[DFT-PBEsol] trigonal CdZnTe2 in P3m1, No. 156: second-order elastic constant C13 = 28.31 GPa, second-order elastic constant C33 = 86.81 GPa, second-order elastic constant C44 = 14.63 GPa, Poisson's ratio (Voigt–Reuss–Hill average) = 0.327, longitudinal acoustic velocity (polycrystalline average) = 3.423 km/s, isotropic aggregate V_S = 1.737 km/s